First-principles data

Within HSE, Mg on Ge's site in zinc-blende GeSi [F-43m] (ordered model, charge -2) is found to have an isotropic on-site force constant of Mg of 8.9 eV/Å².

Mg(C) in 4H-silicon carbide (4H structure, Mg displaced from the quasi-cubic C site on relaxation, defect charge +2, 2 unpaired spins) was studied in GGA-PBEsol (remark: its small supercell probably lowers the symmetry; from a small supercell, whose images affect the defect strongly), where its Mg self-force constant along the softest principal axis equals 5.8 eV/Å², its intermediate principal on-site spring constant k_mid of magnesium equals 6.0 eV/Å² and its largest eigenvalue of the on-site force-constant matrix of Mg equals 17.7 eV/Å².